Compound  Space group  System  Functional  Remark  Result
ε-NiIn  P6/mmm  (0001) top surface, current along [11-20], single crystal with fully diffuse surfaces  r²SCAN + a Boltzmann size-effect model  not checked against measurements; its bulk resistivity comes from a calculation that missed its lab check  thin-film resistivity at 295 K and 5 nm thickness 71.3 μΩ cm; thin-film resistivity at 295 K and 10 nm thickness 52.0 μΩ cm; thin-film resistivity at 295 K and 20 nm thickness 39.4 μΩ cm
Li2AgSn  F-43m, no. 216  -  PBEsol + Boltzmann transport  the same calculation in r2SCAN missed its lab check  resistivity due to electron-phonon scattering at 295 K 8.43 μΩ cm; resistivity due to electron-phonon scattering at 373 K 10.9 μΩ cm; resistivity due to electron-phonon scattering at 673 K 20.2 μΩ cm
bare α-quartz SiO2(0001), closed by siloxane bridges  -  recoil ejection of Si from the surface, Si atom 0.63 Å below the topmost atom, with 4 Si-O bonds to the surface, 26.31 eV recoil along the outward surface normal, 1.44 nm² cell, 0 K, single trajectory  r²SCAN molecular dynamics  -  instantaneous E_k of Si in the surface-normal direction at 37.79 fs 4.49 eV; instantaneous E_k of Si in the surface-normal direction at 48.19 fs 3.23 eV; instantaneous E_k of Si in the surface-normal direction at 58.22 fs 2.48 eV; instantaneous E_k of Si in the surface-normal direction at 71.94 fs 1.98 eV; instantaneous E_k of Si in the surface-normal direction at 84.36 fs 1.78 eV
amorphous InGaZnO4 of low density (5.53 g/cm³)  -  O atom (bonded to 1 In, 1 Ga and 1 Zn; to 2 In, 1 Ga and 1 Zn without the defect; 3.93 Å from the defect) at interstitial H (charge +1; as a hydroxyl; nearest metals Zn at 2.4 Å, Zn at 2.5 Å, Zn at 2.7 Å, In at 3.1 Å and Ga at 3.4 Å)  r2SCAN  not checked against measurements; a learned potential made the glass; includes a lasting rearrangement of the glass; without the cell's charged background, about 0.2 eV higher per unit of positive charge; with the core hole its sign may differ  initial-state oxygen 1s core-electron binding energy minus its mean value in the film without defects 0.00 eV; defect-induced initial-state shift in the O 1s binding energy of the same atom 0.11 eV
unsupported 2-cation-layer (010) slab cleaved from ferroelectric o-ZrO2 (Pca21)  -  polar axis [001], H2O-covered surfaces (2 H2O/27 Å² each)  one-shot HSE06 on r²SCAN+rVV10 orbitals and geometries  the same calculation in r2SCAN+rVV10 missed its lab check  surface energy (mean of both faces, relative to the crystal and free H2O at 0 K) 0.0 J m⁻²
amorphous oxide of In and Zn in the atomic ratio 1:1  -  In atom (bonded to 6 O; 3.31 Å from the defect) at interstitial H (charge +1; as a hydroxyl; nearest metals In at 2.5 Å, In at 2.6 Å, In at 2.9 Å, In at 3.2 Å and Zn at 3.2 Å)  r2SCAN  not checked against measurements; a learned potential made the glass; includes a lasting rearrangement of the glass; without the cell's charged background, about 0.2 eV higher per unit of positive charge; with the core hole its sign may differ  initial-state indium 1s core-electron binding energy minus its mean value in the film without defects -0.31 eV; defect-induced initial-state shift in the In 1s binding energy of the same atom -0.12 eV
polar orthorhombic (Pca21) ZrO2 with Ba on 6.25% of the cation sites and compensating vacancies on 3.12% of the O sites  -  (111) film at 0% biaxial strain, one quasi-random Zr30Ba2O62 cell, single domain, axis 1 the long one and 3 along the polarization as counted from fluorite  PBEsol  not checked against measurements  elastic modulus C11 323 GPa; elastic modulus C22 301 GPa; elastic modulus C33 313 GPa; elastic modulus C23 100 GPa; elastic modulus C13 99 GPa; elastic modulus C12 121 GPa
oxygen vacancy (V_O) in the vicinity of the SiO2/Si(001) interface  -  Δz = 0.2 Å into Si from interface 2, site with coordination 2 (all Si)  HSE06  one site in one model; one charge is only metastable; this method missed its lab check  ε_vert(+2→+1) − E_V(Si) 0.00 eV; lattice relaxation energy following the vertical +2 → +1 transition 0.15 eV; total mass-weighted displacement, +2/+1 2.5 amu^½ Å
3C-SiC  -  Ti incorporated on the C sublattice (Ti_C), charge state +2, off-site Ti (interstitial–vacancy-like), free-carrier scattering neglected, defect concentration 1×10²⁰ cm⁻³  r²SCAN + T-matrix and Boltzmann transport  this method missed its lab check on dopants that give free carriers  avg. phonon-defect scattering rate (ΔM only, f = 2 THz) 0.12 ns⁻¹; avg. phonon-defect scattering rate (ΔM only, f = 3 THz) 0.69 ns⁻¹; avg. phonon-defect scattering rate (ΔM only, f = 4 THz) 2.8 ns⁻¹; avg. phonon-defect scattering rate (ΔM only, f = 6 THz) 31 ns⁻¹; avg. phonon-defect scattering rate (ΔM only, f = 8 THz) 100 ns⁻¹; avg. phonon-defect scattering rate (ΔM only, f = 12 THz) 38 ns⁻¹
β-Si3N4(0001) (NH2: 6.0 nm⁻², NH: 6.0 nm⁻²)  -  etch step (*N)2(*NH)Si(OCH3) + HF(g) → (*N)2(*NH)SiF + CH3OH(g) (HF replacing OCH3), simulation cell of 1.50 nm²  r²SCAN+rVV10  this method missed its lab check on barriers  ΔE‡ relative to the adsorbed reactants 1.89 eV; ΔE_TS vs. isolated reactants 1.17 eV; reverse barrier from the adsorbed products 2.13 eV
Si  -  interstitial Ca (Ca_i), charge +1, spin 1/2, about C3v symmetry, nucleus: Si with 4 Si at 2.31 to 2.51 Å and 1 Ca at 2.55 Å, 2.55 Å from the atom with the most spin  DD-PBE0 on HSE06 geometries  probably depends on the cell's size  N↑ − N↓ in the atom's Voronoi cell 0.022 electrons
one H atom captured in an O vacancy in a-InGaZnO_x (In:Ga:Zn = 1:3:2)  -  per-site values, averaged  DD-PBE0  a learned potential made the glass; not checked against measurements  lowest E_b, metal-bound H → OH, single hop, charge +1 1.33 eV; min. hopping barrier (single hop), H moving among metals, charge state +1 1.76 eV